Computed values

DFT-HSE06 gives the In<sub>2</sub>Te<sub>2</sub>S (0 1 0) surface [Imm2, orthorhombic] (InTe termination above S, from the bulk band edges) an E<sub>vac</sub> − E<sub>VBM</sub> of 6.29 eV.
DFT-HSE06 predicts that the Y<sub>6</sub>CrGe<sub>2</sub>S<sub>14</sub> (0 0 1) surface [P1, triclinic] (S termination above S, Y, GeS, S, Y, YS, 2 S and Cr, from the bulk band edges) has an E<sub>vac</sub> − E<sub>VBM</sub> of 5.34 eV.
DFT-r2SCAN gives the scheelite-type lithium scandium tetrafluoride (0 0 1) surface (2 F termination above LiSc, from the bulk band edges) an E<sub>vac</sub> − E<sub>VBM</sub> of 10.04 eV.
DFT-HSE06 predicts that the MgAgAs-type ErAuSn (1 0 0) surface (half a plane of Au termination above ErSn, from the bulk band edges) (remark: 4f levels left out) has an E<sub>vac</sub> − E<sub>VBM</sub> of 3.88 eV.
DFT-r2SCAN predicts that the holmium(III) oxide (1 1 1) surface [Ia-3, cubic] (3 O termination above 3 O and 3 O, from the bulk band edges) (remark: 4f levels left out) has an E<sub>vac</sub> − E<sub>VBM</sub> of 6.29 eV.
DFT-HSE06 predicts that the Sr<sub>4</sub>As<sub>2</sub>Te (1 1 1) surface [Fd-3m, cubic] (half a plane of As termination above Te, from the bulk band edges) has an E<sub>vac</sub> − E<sub>VBM</sub> of 5.16 eV.
DFT-HSE06 predicts that the (001) surface of LiTiO(PO4) [Pnma] (ending in half a plane of O over Ti, O, P, O, Li2O2, O, P, O, Ti and 4 O, from the bulk band edges) has an E<sub>vac</sub> − E<sub>VBM</sub> of 7.67 eV.
r2SCAN+U predicts that the BiCoSeO<sub>6</sub> (10-10) surface [P-31c, trigonal] (Co (out of CoSe) termination above half a plane of O, half a plane of O, Se (out of CoSe) and Bi<sub>2</sub>O<sub>4</sub>, from the bulk band edges) has an E<sub>vac</sub> − E<sub>VBM</sub> of 6.66 eV.
DFT-HSE06 gives the YMnAlO<sub>5</sub> (1 0 1) surface [Pbam, orthorhombic] (half a plane of O termination above half a plane of Al, half a plane of Al, YO<sub>4</sub>, half a plane of O and 2 Mn, from the bulk band edges) an E<sub>vac</sub> − E<sub>VBM</sub> of 7.59 eV.
DFT-HSE06 gives the ZnSO<sub>4</sub>·H<sub>2</sub>O (1 1 -1) surface [C2/c, monoclinic] (O termination above SOH, from the bulk band edges) an E<sub>vac</sub> − E<sub>VBM</sub> of 9.85 eV.
r2SCAN+rVV10 predicts that the hexagonal GST-147 (0001) surface (Te termination above Sb, Te and Ge, from the bulk band edges) has an E<sub>vac</sub> − E<sub>VBM</sub> of 4.56 eV.
r2SCAN+U gives the (11-1) surface of InWO4 [P21/c] (ending in O over O and In2W2O4, from the bulk band edges) an E<sub>vac</sub> − E<sub>VBM</sub> of 5.49 eV.
DFT-HSE06 predicts that the CsGdS<sub>2</sub> (10-14) surface [R-3m, rhombohedral] (S termination above CsGd, from the bulk band edges) has an E<sub>vac</sub> − E<sub>VBM</sub> of 4.97 eV.
DFT-r2SCAN predicts that the Y<sub>11</sub>Nb<sub>3</sub>O<sub>24</sub> (1 2 -1) surface [P1, triclinic] (O termination above O, O and 5 O, from the bulk band edges) has an E<sub>vac</sub> − E<sub>VBM</sub> of 6.36 eV.
DFT-HSE06 predicts that the Dy<sub>3</sub>CoAlS<sub>7</sub> (10-10) surface [P6<sub>3</sub>, hexagonal] (half a plane of Co termination above S, S, S, Dy, Dy, S, AlS, Dy, S, S, S, S, Dy, AlS, S, Dy, Dy, S, S, S and 2 Co, from the bulk band edges) (remark: 4f levels left out) has an E<sub>vac</sub> − E<sub>VBM</sub> of 6.42 eV.
Measurements on Nb2O5 (phase not stated) find an ionisation energy of 7.79 eV. DFT-HSE06 predicts that the R-niobium(V) oxide (3 1 1) surface [C2/m, monoclinic] (half a plane of O termination above half a plane of Nb, half a plane of O and O, from the bulk band edges) has an E<sub>vac</sub> − E<sub>VBM</sub> of 9.53 eV.